DFT results

Ca2V3O8 (space group C2/m)
functional: r2SCAN+U shifted to the HSE06 gap
refractive index at long wavelengths: 2.13
electronic permittivity: 4.52
refractive index at 589 nm: 2.22
birefringence at long wavelengths: 0.335
birefringence at 589 nm: 0.413
onset of direct absorption at 1 per μm: 2.78 eV

trigonal ZnGa4Al7 (space group No. 164)
functional: r²SCAN
reflectance (450 nm): 92 %
reflectance (550 nm): 91 %
reflectance (633 nm): 90 %
reflectance (650 nm): 90 %

monoclinic Sr3CdTa2O9 (space group No. 5)
functional: r²SCAN
hole mass (at 14° from [10−1]): 1.7 m_e
hole mass (along b): 1.8 m_e
hole mass (at 3° from [101]): 3.3 m_e

orthorhombic KCaCuF6 (space group No. 74)
functional: r²SCAN
hole mass (along c): 2.7 m_e
hole mass (along a): 4.2 m_e